According to HSE06-D3(BJ)//r²SCAN+rVV10, the reaction O-H* + HfCp(OMe)3 → O-Hf(C5H5)(OMe)2* + MeOH (HfCp(OMe)3 = (cyclopentadienyl)trimethoxohafnium) at a full inhibitor layer of bis(dimethylamino)dimethylsilane (bound by SiMe2(NMe2)2 + H* → SiC4H12N* + C2H7N; 2.1 per nm²) on amorphous SiO2 with 4.1 OH/nm² (1.45 nm² cell) (remark: not checked against measurements; one patch of a glass that a learned potential made; the slab has a lower form) has an E_TS relative to the separated reactants of -0.01 eV, an activation barrier from the adsorbed state of 0.76 eV, an E_TS(inhibited) − E_TS(uninhibited), each at its best site of 1.15 eV, a reaction energy from the separated reactants to the adsorbed products of -0.53 eV and an overall energy change of reaction from isolated reactants to isolated products of -0.22 eV.